Calculated properties

Compound & Space group & System & Theory & Remark & Transverse orbital magnetoresistance ratio averaged over three axes for field times mean free path of 100 T nm [%] & Transverse orbital magnetoresistance ratio averaged over three axes for field times mean free path of 1000 T nm [%] & Orbital Δρ_∥/ρ_0 averaged over three axes at Bℓ = 100 T·nm [%] & Orbital Δρ_∥/ρ_0 averaged over three axes at Bℓ = 1000 T·nm [%] \\
\hline
trigonal LiZrSe2 & P-3m1 & relaxed using the r2SCAN functional & LAK + Boltzmann transport with a constant mean free path & not checked against measurements; the lattice has imaginary phonons at 295 K in one or more functionals & 0.29 & 18 & 0.11 & 8.5 \\
Li2Pd3B & P4332 & r2SCAN structure & r2SCAN with spin–orbit coupling + Boltzmann transport with a constant mean free path & not checked against measurements & 3.7 & 110 & 1.4 & 18 \\
tetragonal SrCu2Ge2 & I4/mmm & relaxed using the r2SCAN functional & PBEsol + Boltzmann transport with a constant mean free path & not checked against measurements & 0.72 & 21 & 0.19 & 7.1 \\